{"formula": "Al3Ga2InP6", "sg": "P3m1", "xc": "r²SCAN", "hole effective mass (harmonic mean over directions) [m0]": 0.393}
{"formula": "GaK2H5", "sg": "P4/mmm", "xc": "PBEsol", "hole effective mass (harmonic mean over directions) [m0]": 0.661, "Hill-averaged shear modulus G_H [GPa]": 15.28, "VRH Young's modulus [GPa]": 37.03, "elastic stiffness c11 [GPa]": 42.89, "elastic stiffness c12 [GPa]": 1.29}
{"formula": "Ag2CaS2", "sg": "I4_1/amd", "xc": "r²SCAN", "remark": "doubtful", "hole effective mass (harmonic mean over directions) [m0]": 0.424}
{"formula": "K3SbTe4", "sg": "I-43m", "xc": "r²SCAN", "hole effective mass (harmonic mean over directions) [m0]": 0.901}